Compound  System  Functional  Remark  Result
adsorbate-free Si(001)-(2×1)  reaction SiH4(g) → SiH3* + H* (dissociative adsorption) at the two atoms of one dimer (bare Ge and bare Ge), surface supercell of 2.36 nm²  r²SCAN+rVV10  -  zero-point vibrational energy (ZPVE) correction to the barrier height, measured from the adsorbed state -0.05 eV; zero-point vibrational contribution to the energy of the activated complex, relative to the separated reactants -0.01 eV; zero-point energy correction to the adsorption energy before reaction 0.04 eV; ΔE_ZPE of the product state, referenced to the separated reactants 0.04 eV
the reaction Mo(NH3)Br2* → MoBr2* + NH3* on Mo/N-terminated β-Mo2N(001)  -  harmonic transition-state theory on r²SCAN+rVV10//rev-vdW-DF2  the same calculation in rev-vdW-DF2 missed its lab check on barriers; the program warned about an electronic state  log₁₀(k_−1/s⁻¹), reverse step, per site with θ = 1 for each reacting adsorbate, T = 300 °C 6.0